First-principles data

near-interface Zn_Al in an a-Al2O3/a-InGa3Zn2O8 stack (a-InGa3Zn2O8 side, 0.2 Å from interface 1, site with 5 O nearest neighbors) was studied in TASK (remark: one site in one model; one charge is only metastable; the glass itself may hold the carrier; involves a charge at which the stack's own anions bond to each other; the same calculation in HSE06 missed its lab check), where its defect level (+1/0) above E_V of a-InGa3Zn2O8 equals -0.19 eV and its defect level (+1/-1) above E_V of a-InGa3Zn2O8 equals -0.23 eV.

Within HISS, carbon on the oxygen site with added hydrogen near the interface of a-HfO2 on a-InGa3Zn2O8 (z = 6.8 Å into amorphous InGa3Zn2O8, with z = 0 at interface 2) (remark: one site in one model; one charge is only metastable; the glass itself may hold the carrier; includes a wider rearrangement of the stack; an unsure charge correction; its depth differs with its charge; the same calculation in HSE06 missed its lab check) is found to have a defect level (+5/+4) above E_V of a-InGa3Zn2O8 of 4.48 eV.